Formula & Space group & System & Method & Remark & Result \\
\hline
InGaZnO4 (amorphous, quench rate = 270 K/ps) & - & Ga atom (neighbours O at 1.82, 1.83, 1.87 and 1.89 Å; nearest metal In at 3.01 Å; 2.6 Å from the defect) at interstitial H (charge +1; as a hydroxyl; nearest metals Zn at 2.4 Å, Zn at 2.5 Å, Zn at 2.6 Å, Ga at 2.6 Å and In at 2.6 Å) & HSE06 ΔSCF on r2SCAN geometries & not checked against measurements; a learned potential made the glass; without the cell's charged background, about 0.2 eV higher per unit of positive charge & core-level Ga 2p binding-energy shift (relative to its element's mean in the defect-free film) -0.12 eV \\
tungsten semicarbide & P-31m & Ag substituting for W (Ag_W), chemical potentials bounded by the elemental phases or spontaneous vacancy formation, competing compounds not considered & optB86b-vdW on r2SCAN geometries & not checked against measurements & solution energy (W-rich, Ag from bulk Ag) 2.44 eV; solution energy (C-rich, Ag from bulk Ag) 2.36 eV \\
gaseous RhCp(CO)2 & - & - & PBE0-D3(BJ) & - & shortest Rh-C distance (centre to ligand) 1.846 Å; longest Rh-C distance (centre to ligand) 2.288 Å; intrinsic atomic orbital charge on the central Rh 0.55 e; Bader charge on the central Rh 0.47 e \\
atomic O adsorbed on Si-terminated CoSi2(111) precovered with 16.1 Si per nm² & - & slab area 1.12 × 10⁻¹⁴ cm² per cell & RPBE//rev-vdW-DF2 & the same calculation in rev-vdW-DF2 missed its lab check on clean surfaces & formation energy (against H2O(g) and H2(g)) 0.15 eV; change in adsorption energy from the clean surface (positive if weaker) -0.04 eV \\
InP (F-43m) with Sn on 3.7% of the In sites (7.3×10²⁰ cm⁻³) & - & periodic array of neutral dopants, at the undoped r2SCAN+rVV10 lattice, site symmetry -43m & DFT-r2SCAN & not checked against measurements & mean nearest-neighbor distance of Sn 2.576 Å; displacement of Sn from the lattice site 0.00 Å; mean nearest-neighbor distance of the replaced atom in the undoped host 2.549 Å \\
unmodified tungsten (110) & - & ordered monolayer of the sulfonic acid C8H18O3S (R-SO3H → RSO3* + ½ H2, R = octyl), 4.04 molecules per square nanometre, with 2 in the computational cell & rev-vdW-DF2 & this kind of calculation missed its lab check; such tilts were far too large & mean tilt of the tails from the surface normal 43 degrees \\
GaAs(110), with one OH on each top Ga and one H on each top As & - & etch step *Ga + *AsH2 + HF(g) → *Ga-F + AsH3(g) (HF turning AsH2 into AsH3; once the site has reacted with 1 HF), periodic surface cell, 1.35 nm² in area & r2SCAN+rVV10 & a surface atom is also pulled from its site; the surface is metastable, as it has a lower form & length of the new Ga-F bond in the product 1.81 Å \\
La-substituted Al0.75Sc0.25N in the layered hexagonal phase, kept flat, with La at 16.7% cation-site occupancy & - & pinned to the wurtzite polymorph's (0001) surface mesh, biaxial in-plane strain of +1%, cation disorder from a single Al28Sc12La8N48 SQS & r2SCAN+rVV10 & not checked against measurements & energy relative to the wurtzite film 264.6 meV per formula unit \\